At the PET-OMat-S (machine-learned potential) level, the (110) face of Fe<sub>2</sub>Ir<sub>3</sub>Zn (P4/mmm) (3.8 Å thin film) shows a surface energy per unit area of 2.5 J/m^2. According to PET-MAD-S 1.6 (machine-learned potential), the (100) face of CaAg<sub>2</sub>Zn<sub>2</sub> (I4/mmm) (4.2 Å thin film) has a surface energy per unit area of 0.9 J/m^2. According to DFT (PBEsol), the (001) face of RhAsS (P2<sub>1</sub>3) (11.5 Å thin film) has a surface energy per unit area of 1.3 J/m^2. At the r2SCAN meta-GGA level, the (110) face of V<sub>4</sub>MoIr<sub>5</sub> (P4/mmm) (3.9 Å thin film) shows a surface energy per unit area of 3.1 J/m^2. According to r2SCAN meta-GGA, the (010) face of Mg<sub>2</sub>C<sub>3</sub> (C2/m) (9.3 Å thin film) has a surface energy per unit area of 0.8 J/m^2. According to r2SCAN meta-GGA, the (100) face of BaAuIn<sub>2</sub>Si (I4mm) (4.6 Å thin film) has a surface energy per unit area of 0.7 J/m^2. According to r2SCAN meta-GGA, the (11-20) face of CrRu<sub>3</sub> (P-6m2) (5.3 Å thin film) has a surface energy per unit area of 3.1 J/m^2. At the MACE-MPA-0 (machine-learned potential) level, the (010) face of CuHg<sub>2</sub>InSe<sub>4</sub> (Cm) (10.5 Å thin film) shows a surface energy per unit area of 0.2 J/m^2. According to DFT (PBEsol), the (11-20) surface of TiAgIn (P63/mmc) (4.6 Å film) has a surface energy per unit area of 1.1 J/m^2. At the WC level, the (10-10) face of NbCu<sub>2</sub> (P6/mmm) (11.0 Å thin film) (remark: doubtful: it includes the strain energy of another functional's geometry) shows a surface energy per unit area of 2.8 J/m^2. According to r2SCAN meta-GGA, the (11-20) surface of Al4N3P (P3m1) (8.2 Å film) has a surface energy per unit area of 1.0 J/m^2. At the r2SCAN meta-GGA level, the (100) surface of rutile GeO2 (P42/mnm) (6.6 Å film) shows a surface energy per unit area of 1.2 J/m^2.